Computed values

Q: What does r2SCAN meta-GGA give for the point defect V_Cd^× (next to 4 S) in ordered CdS0.4Se0.6 (I-4m2) (supercell of 30 atoms)?
A: The computed widest gap near the Fermi level is 1.395 eV and the computed gap between filled and empty levels is 0.000 eV.

Q: What does HSE06 hybrid DFT give for the (11-20) surface of HfZrNb2N4 (P3m1) (7.6 Å film) (remark: doubtful: it includes the strain energy of another functional's geometry)?
A: The surface energy is 2.55 J/m2.

Q: What does DFT (PBEsol) give for the (110) surface of Ti5Fe4Rh (P4/mmm) (4.2 Å film)?
A: The surface energy is 2.47 J/m2.

Task: estimate the DFT (PBEsol) result for the point defect As_i^× in InGa2Al3As6 (Pmm2) (pure-element reservoirs, 24-atom supercell).
Answer: formation energy 2.68 eV